DFT results

wurtzite GaN (P63mc), In on Ga's site next to a vacancy of N, charge 0, spin 1/2, about Cs symmetry, nucleus: N with 4 Ga at 1.93 to 1.96 Å, 3.85 Å from the atom with the most spin, mean of 2 alike by r2SCAN on HSE06 geometries -> ¹⁴N nuclear quadrupole coupling constant 0.41 MHz, ∫(ρ↑ − ρ↓) dV over the atom's Voronoi cell 0.023 electrons